Calculated properties

Formula, System, Theory, Remark, "lg(A/s⁻¹) for the forward reaction of the adsorbed reactant, T = 250 °C", "log10 k_fwd (k_fwd in s⁻¹, adsorbed reactant) at 250 °C"
amorphous HfO2 with 6.7 OH per nm², "reaction OctSH → C8H17S* + H* (by S-H scission; OctSH = 1-octanethiol), 2.39 nm² cell, gas at 10 Pa", transition-state theory on r²SCAN+rVV10, this method missed its lab check on sticking probabilities; one patch of a glass that a learned potential made; with estimated vibrations, 12.2, 9.2